## Hf4AuGeN2(11-20) slab [P-6m2, hexagonal], 8.0 Å slab
N12 results
mean density of states in a window of roughly ±0.2 eV centred on E_F: 0.538 states/eV per atom